Computed values

ZnGeN₂ (P6̄m2), on the lattice of ZnSiN2 by PBE+D3(BJ) → mean density of states in a window of roughly ±0.2 eV centred on EF 0.376 states/eV per atom, average vF 3.260 10⁵ m/s
EuCu (Pm3̄m) by DFT (PBE) (remark: without LO-TO splitting) → highest phonon wavenumber at q = 0 (without LO–TO splitting) 119 cm^-1